PBEsol run on Cs3KRa4Bi4Te4O24 [P-42m] finished: modulus of elasticity in shear = 62 GPa, elastic modulus (E) = 158 GPa